Formula, Space group, Functional, Unscreened plasma frequency [eV], RMS Fermi velocity [×10⁵ m/s], Figure of merit ρ0λ [×10⁻¹⁶ Ω m²], Minimum plasma frequency [eV], Largest intraband plasma frequency [eV], Resistivity–mean free path product along the best axis [×10⁻¹⁶ Ω m²]
GaZnAu5, Cmcm, DFT-r2SCAN, 6.47, 10.2, 12.6, 6.14, 7.05, 10.7
Ta9Ni2S6, P-62m, DFT-r2SCAN, 1.39, 1.94, 53.3, 0.76, 2.16, 23.8